Simulation summary

Cu5Sn2Te7 (space group C2), (102) face, slab: large
functional: RPBE
adsorption energy of OOH by RPBE: 3.401 eV

Pd5ZnS (space group P4/mmm), (001) face, slab: large
functional: RPBE
adsorption energy of OOH by RPBE: 4.18 eV

Lu2Ir3Si5 (space group Ibam)
functional: RPBE
remark: +2.82 eV on another face
adsorption energy of OOH by RPBE: 2.38 eV

Ni2SiO4 (space group Fd-3m), (100) face
functional: RPBE
adsorption energy of OOH by RPBE: 3.407 eV